{"formula": "rock-salt LaTe", "sg": "Fm-3m", "xc": "DFT-PBEsol", "density [g/cm³]": 6.783, "mean distance to the nearest neighbour [Å]": 3.195, "lattice constant a [Å]": 6.390, "mean distance from the La site to its 6 nearest neighbours [Å]": 3.195, "lab value": "density = 6.68 g/cm³ (cubic, theoretical density), a = 6.43 Å (NaCl structure, X-ray powder diffraction)"}
{"formula": "ZrHfH2", "sg": "Pmm2", "xc": "DFT-PBE", "density [g/cm³]": 8.825, "mean distance to the nearest neighbour [Å]": 2.021, "lattice constant a [Å]": 3.209, "lattice constant b [Å]": 3.218, "lattice constant c [Å]": 14.86, "mean distance from the Hf site to its 4 nearest neighbours [Å]": 2.011}
{"formula": "AsSbSe2Te", "sg": "P2/m", "xc": "PBE+D3(BJ)", "density [g/cm³]": 6.198, "mean distance to the nearest neighbour [Å]": 2.756, "lattice constant a [Å]": 6.929, "lattice constant b [Å]": 3.981, "lattice constant c [Å]": 9.644, "β of the conventional cell [°]": 103.8}
{"formula": "Al3Ga2Sb3As2", "sg": "R3m", "xc": "DFT-PBEsol", "density [g/cm³]": 4.602, "mean distance to the nearest neighbour [Å]": 2.549, "lattice constant a [Å]": 4.220, "lattice constant c [Å]": 51.63, "mean distance from the Sb site to its 4 nearest neighbours [Å]": 2.627}